First-principles data

With DD-RSH-CAM, we obtain for the point defect C_{Hf} in tetragonal hafnium oxide (remark: this charge state isn't settled) a nearest-neighbour C–O distance, charge state +4 of 1.25 Å, a distance of the C atom from the lattice site, charge +4 of 1.45 Å, a nearest-neighbour C–O distance, charge state +3 of 1.25 Å, a distance of the C atom from the lattice site, charge +3 of 1.35 Å, a nearest-neighbour C–O distance, charge state 0 of 1.25 Å and a distance of the C atom from the lattice site, charge 0 of 1.36 Å.
Calculations on the point defect C_{Zr} in monoclinic zirconia (space group P21/c, no. 14) with HSE06 (remark: this charge state isn't settled) yield a nearest-neighbour C–O distance, charge state +4 of 1.26 Å, a distance of the C atom from the lattice site, charge +4 of 1.26 Å, a nearest-neighbour C–O distance, charge state +2 of 1.28 Å, a distance of the C atom from the lattice site, charge +2 of 1.34 Å, a nearest-neighbour C–O distance, charge state +1 of 1.27 Å and a distance of the C atom from the lattice site, charge +1 of 1.33 Å.
Calculations on the point defect C_{i} in cubic indium oxide with DD-RSH-CAM (remark: this charge state isn't settled) yield a nearest-neighbour C–O distance, charge state +4 of 1.26 Å and a nearest-neighbour C–O distance, charge state +2 of 1.27 Å.
Calculations on the point defect C_{O} in rutile titanium dioxide (space group P42/mnm, no. 136) with r2SCAN yield a nearest-neighbour C–O distance, charge state +6 of 1.28 Å and a distance of the C atom from the lattice site, charge +6 of 2.20 Å.
With HSE06, we obtain for the point defect C_{O} in tetragonal barium titanate (on the 2c site with 2 Ti neighbours at a mean 1.99 Å) (remark: the perfect host is probably unstable at 0 K) a nearest-neighbour C–O distance, charge state +4 of 1.26 Å, a distance of the C atom from the lattice site, charge +4 of 0.97 Å, a nearest-neighbour C–Ti distance, charge state -2 of 1.89 Å and a distance of the C atom from the lattice site, charge -2 of 0.02 Å.
Calculations on the point defect C_{Al} in alpha-alumina (space group R-3c, no. 167) with HSE06 (remark: this charge state isn't settled) yield a nearest-neighbour C–O distance, charge state -4 of 1.35 Å, a distance of the C atom from the lattice site, charge -4 of 1.69 Å, a nearest-neighbour C–O distance, charge state -5 of 1.48 Å and a distance of the C atom from the lattice site, charge -5 of 1.75 Å.
With HSE06, we obtain for C on Zr's site in HfZrO4 (space group P-1) (an ordered alloy) (remark: this charge state isn't settled) a nearest-neighbour C–O distance, charge state -1 of 1.36 Å, a distance of the C atom from the lattice site, charge -1 of 1.03 Å, a nearest-neighbour C–O distance, charge state -2 of 1.33 Å and a distance of the C atom from the lattice site, charge -2 of 0.93 Å.
With HSE06, we obtain for the point defect C_{Al} in normal spinel magnesium aluminate a nearest-neighbour C–O distance, charge state +1 of 1.27 Å, a distance of the C atom from the lattice site, charge +1 of 1.06 Å, a nearest-neighbour C–O distance, charge state 0 of 1.38 Å, a distance of the C atom from the lattice site, charge 0 of 0.71 Å, a nearest-neighbour C–O distance, charge state -1 of 1.29 Å and a distance of the C atom from the lattice site, charge -1 of 1.45 Å.